{"formula": "Ca2HfZrO6", "sg": "P4/mmm, #123", "xc": "SevenNet-0 (machine-learned potential)", "lowest optical phonon at the zone centre (negative if imaginary) [cm⁻¹]": -160.7}